{"compound": "4H-silicon carbide", "system": "C_Si–V_Si, hk configuration on the Si sublattice, M = 2 μB (q = 0) and 3 μB (q = -1), metastable geometry in the 0 charge state", "method": "hybrid DFT (HSE06)", "remark": "may be a broken-symmetry spin state; the spin is unsure; such barriers missed their lab check, and real ones can be far lower", "classical hole-capture energy barrier from the crossing of the configuration-coordinate curves, initial charge -1 [eV]": 1.24, "Marcus barrier height for hole trapping at the defect with charge -1 [eV]": 1.21}